DFT results

r²SCAN predicts that InIrTiMg (space group P4mm) has a formation energy of -0.54 eV atom⁻¹.
r²SCAN gives V3MoFe2 (space group Cmmm) a formation energy of -0.07 eV atom⁻¹.
r²SCAN gives Ta2Ru3Ga (space group Cmmm) a formation energy of -0.48 eV atom⁻¹.
r²SCAN gives Ag3Pd2Sr4 (space group C2/m) a formation energy of -0.35 eV atom⁻¹.
r²SCAN predicts that Y2Rh3Si5 (space group Ibam) has a formation energy of -1.02 eV atom⁻¹.
r2SCAN+rVV10 gives Bi3Nd5 (space group P63/mcm) a formation energy of -0.97 eV atom⁻¹.
r²SCAN gives Ba3Pd2ScO9 (space group P-3m1) a formation energy of -2.10 eV atom⁻¹.
r2SCAN+U gives Mn6MgSr8O20 (space group P1) a formation energy of -2.59 eV atom⁻¹.
r2SCAN+U+rVV10 gives CrVO2Br2 (space group Pmm2) a formation energy of -1.78 eV atom⁻¹.
r²SCAN predicts that Sr3LaC2N4F5 (space group Cm) has a formation energy of -2.59 eV atom⁻¹.
r2SCAN+rVV10 predicts that C12H10O16Tb2 (space group P-1) has a formation energy of -1.29 eV atom⁻¹.
r²SCAN predicts that Co9ScLa2 (space group R-3m) has a formation energy of 0.02 eV atom⁻¹.